DFT results

lacunar spinel GaS8V4 in F-43m, (001) in-plane biaxial strain of +0.75%
functional: PET-OMAD-S (machine-learned potential)
strain energy: 0.719 meV atom⁻¹
average in-plane normal stress (+ tensile, − compressive): 0.927 GPa

As2GaIn3Sb2 in Amm2, +2% biaxial strain parallel to (010), zero out-of-plane strain
functional: r2SCAN
strain energy: 8.620 meV atom⁻¹
average in-plane normal stress (+ tensile, − compressive): 2.203 GPa

Th3P4-type La3Te4, +2% uniaxial deformation along [110]
functional: MACE-MPA-0 (machine-learned potential)
strain energy: 1.649 meV atom⁻¹
uniaxial stress (+ tensile, − compressive): 0.768 GPa

Pb7Se4SnTe4 in Pm, -2.4% biaxial strain parallel to (010), zero out-of-plane strain
functional: r2SCAN+rVV10
strain energy: 13.16 meV atom⁻¹
average in-plane normal stress (+ tensile, − compressive): -2.991 GPa

Y2ScAlO6 in R-3, -1.6% uniaxial strain along [0001]
functional: SevenNet-l3i5 (machine-learned potential)
strain energy: 2.028 meV atom⁻¹
uniaxial stress (+ tensile, − compressive): -3.504 GPa

Fe2PdTi3 in P4/mmm, +3% biaxial strain parallel to (001), zero out-of-plane strain
functional: r2SCAN
remark: doubtful
strain energy: 28.37 meV atom⁻¹

Au2Li2SSe in C2/m, (010) in-plane biaxial strain of +0.5%
functional: PET-MAD-S 1.6 (machine-learned potential)
strain energy: 0.219 meV atom⁻¹
average in-plane normal stress (+ tensile, − compressive): 0.234 GPa

AlCu6Ti5 in Immm, (010) in-plane biaxial strain of +1.6%
functional: CHGNet 0.3.0 (machine-learned potential)
strain energy: 0.594 meV atom⁻¹
average in-plane normal stress (+ tensile, − compressive): 0.355 GPa

Al5GaIn2S4Te4 in Cm, (100) in-plane biaxial strain of +2.4%
functional: r2SCAN+D3(BJ)
strain energy: 9.099 meV atom⁻¹
average in-plane normal stress (+ tensile, − compressive): 2.162 GPa

Al3Ni2 in I4/mmm, -2.4% uniaxial deformation along [100]
functional: PET-OMat-S (machine-learned potential)
strain energy: 1.018 meV atom⁻¹
uniaxial stress (+ tensile, − compressive): -1.093 GPa

Hg3Zn4Te7 in R3m, -4.5% biaxial strain in the (0001) plane
functional: MACE-MPA-0 (machine-learned potential)
strain energy: 35.78 meV atom⁻¹
average in-plane normal stress (+ tensile, − compressive): -4.058 GPa

Au2BiK4P in Amm2, +2% uniaxial deformation along [100]
functional: PET-OMAD-S (machine-learned potential)
strain energy: 0.420 meV atom⁻¹
uniaxial stress (+ tensile, − compressive): 0.137 GPa

GdSn3 in P4/mmm, -1% uniaxial deformation along [110]
functional: CHGNet 0.3.0 (machine-learned potential)
strain energy: -0.247 meV atom⁻¹
uniaxial stress (+ tensile, − compressive): 0.070 GPa

Al2N2NbV3 in P3m1, (11-20) in-plane biaxial strain of +3%
functional: PET-OMat-S (machine-learned potential)
strain energy: 21.45 meV atom⁻¹
average in-plane normal stress (+ tensile, − compressive): 8.928 GPa

LaY2O4 in Cmcm, +1.5% biaxial strain in the (001) plane, other dimensions held
functional: MACE-MPA-0 (machine-learned potential)
strain energy: 6.198 meV atom⁻¹
average in-plane normal stress (+ tensile, − compressive): 4.215 GPa

VTi5C6 in C2/m, +1.5% biaxial strain in the (100) plane, other dimensions held
functional: MACE-MPA-0 (machine-learned potential)
strain energy: 9.273 meV atom⁻¹
average in-plane normal stress (+ tensile, − compressive): 9.623 GPa